We ran r²SCAN on a neutral vacancy on the O sublattice (VO) in La₄Pt₆O₁₉ (Pn-3) (O-rich growth conditions) and found that its defect formation energy is 1.8 eV.
We ran r²SCAN on a neutral vacancy on the O sublattice (VO) in CuMoO₄-III (O-rich growth conditions) and found that its defect formation energy is 2.6 eV.
We ran r²SCAN on a neutral vacancy on the Zn sublattice (VZn) in ScIrZn (Cmcm) (Zn-rich growth conditions) and found that its defect formation energy is 1.9 eV.
We ran r²SCAN on a neutral vacancy on the N sublattice (VN) in ordered Hf₀.₁₂₅Ti₀.₈₇₅N (Fm-3m) (N-rich growth conditions) and found that its defect formation energy is 2.9 eV.
We ran r²SCAN+rVV10 on a neutral vacancy on the Te sublattice (VTe) in Sc₂InTe₄ (Cmcm) (Te-rich growth conditions) and found that its defect formation energy is 1.6 eV.
When a neutral vacancy on the Y sublattice (VY) in Y₉Co₈Ga₇ (Pm) (Y-rich growth conditions) is calculated with r²SCAN, the defect formation energy is 0.5 eV.
We ran r²SCAN+U on a neutral vacancy on the O sublattice (VO) in Li₂Mg₃HfW₂O₁₂ (R3) (O-rich growth conditions) and found that its defect formation energy is 6.0 eV.
When a neutral vacancy on the Ca sublattice (VCa) in NaCaAu₂As₂ (P-3m1) (Ca-rich growth conditions) is calculated with r²SCAN, the defect formation energy is 4.4 eV.
When a neutral vacancy on the O sublattice (VO) in thortveitite-type Sc₂Ge₂O₇ (O-rich growth conditions) is calculated with r²SCAN, the defect formation energy is 3.0 eV.
When a neutral vacancy on the Ba sublattice (VBa) in Ba₅Ge₂N₆ (C2/c) (Ba-rich growth conditions) is calculated with r²SCAN+rVV10, the defect formation energy is 4.5 eV.
When a neutral vacancy on the Bi sublattice (VBi) in BaBi₂S₄ (R-3m) (Bi-rich growth conditions) is calculated with r²SCAN+rVV10, the defect formation energy is 3.2 eV.
When a neutral vacancy on the O sublattice (VO) in K₂Hf(AsO₄)₂ (P-3) (O-rich growth conditions) is calculated with r²SCAN, the defect formation energy is 2.5 eV.
When a neutral vacancy on the O sublattice (VO) in Li₂NiO₃ (C2/m) (O-rich growth conditions) is calculated with r²SCAN+U, the defect formation energy is 1.7 eV.
We ran r²SCAN+rVV10 on a neutral vacancy on the S sublattice (VS) in Pb₂HfS₄ (Pbam) (S-rich growth conditions) and found that its defect formation energy is 2.8 eV.
When a neutral vacancy on the O sublattice (VO) in Sr₂HfTaO₆ (P2₁/c) (O-rich growth conditions) is calculated with r²SCAN, the defect formation energy is 6.7 eV.
We ran r²SCAN on a neutral vacancy on the Ag sublattice (VAg) in Y₄Ir₂CuAg (P4/mmm) (Ag-rich growth conditions) and found that its defect formation energy is 0.2 eV.
When a neutral vacancy on the S sublattice (VS) in 2H-WS₂ (S-rich growth conditions) is calculated with r²SCAN+rVV10, the defect formation energy is 3.2 eV.
When a neutral vacancy on the Se sublattice (VSe) in Y₂ZnSe₄ (P6₃mc) (Se-rich growth conditions) is calculated with r²SCAN, the defect formation energy is 3.7 eV.
We ran r²SCAN on a neutral vacancy on the Pt sublattice (VPt) in Cu3Au-type Pt₃Sn (Pt-rich growth conditions) and found that its defect formation energy is 0.6 eV.
We ran r²SCAN on a neutral vacancy on the N sublattice (VN) in MnTi₂N₃ (Cm) (N-rich growth conditions) and found that its defect formation energy is 1.1 eV.
We ran r²SCAN on a neutral vacancy on the N sublattice (VN) in Na₂B₅C₂N₃ (C222₁) (N-rich growth conditions) and found that its defect formation energy is 6.7 eV.
When a neutral vacancy on the Se sublattice (VSe) in TlGdSe₂ (R-3m) (Se-rich growth conditions) is calculated with r²SCAN, the defect formation energy is 4.3 eV.
When a neutral vacancy on the Zn sublattice (VZn) in ZnSnP₂ (P-4m2) (Zn-rich growth conditions) is calculated with r²SCAN, the defect formation energy is 3.3 eV.
When a neutral vacancy on the In sublattice (VIn) in HfAuIn (F-43m) (In-rich growth conditions) is calculated with LDA, the defect formation energy is 4.0 eV.